When holes in the valence band of ordered Hg<sub>0.25</sub>Cd<sub>0.75</sub>Se [P-43m] is calculated with r2SCAN+SOC (remark: The undoped crystal's own electrons and holes change the coefficient by 10 μV/K or more up to 10¹⁸ per cm³ at 600 K and up to 10¹⁹ at 900 K, and the second set's often at heavier doping and lower temperature too. Those values, of which some even have their sign reversed, hang on the gap, and on giving electrons and holes the same relaxation time. r2SCAN usually makes a gap too narrow. HSE06 gives these bands a gap of 0.94 eV), the 300 K Seebeck coefficient when doped to 1e+18 carriers per cubic centimeter is 501 uV/K, the 300 K Seebeck coefficient when doped to 1e+19 carriers per cubic centimeter is 305 uV/K, the 300 K Seebeck coefficient when doped to 1e+20 carriers per cubic centimeter is 134 uV/K and the 300 K Seebeck coefficient when doped to 1e+21 carriers per cubic centimeter is 48 uV/K.

We ran DFT-r2SCAN on Cs<sub>2</sub>Co<sub>3</sub>S<sub>4</sub> (cesium cobalt sulfide) [Ibam] and found that its enthalpy of formation is -0.85 eV atom⁻¹.